Calculated properties

| compound | system | functional | remark | result |
|---|---|---|---|---|
| amorphous InGaZnO4 | O atom (bonded to 1 In, 1 Ga and 1 Zn; 1.59 Å from the defect) at an O vacancy holding two H (charge +2; as one H on metal and a hydroxyl; the missing O was bonded to 2 In, 1 Ga and 1 Zn; nearest metals Ga at 2.0 Å, In at 2.2 Å, Zn at 2.5 Å, In at 2.5 Å and Zn at 3.2 Å) | r²SCAN | such values missed their lab check; a learned potential made the glass; the sign means little, as η is near 1 | quadrupole coupling C_Q of ¹⁷O -3.69 MHz; field-gradient asymmetry η 1 |
| amorphous SiO2 with 4.1 OH per nm² | full inhibitor layer of trimethoxy(phenyl)silane (bound by SiPh(OMe)3 + H* → SiC8H11O2* + CH4O), 1.45 nm² cell, 2.1 molecules per nm² | rev-vdW-DF2//r2SCAN+rVV10 | r2SCAN+rVV10 missed its lab check on layers' densities and losses; one patch of a glass that a learned potential made; the slab has a lower form; this layer may not form | mean reaction energy per molecule -0.69 eV; reaction energy of putting back the most weakly held molecule -0.89 eV |